Simulation summary

r²SCAN+D3(BJ) run on BiTeF (space group P63mc, No. 186) finished: electron effective mass = 0.29 m₀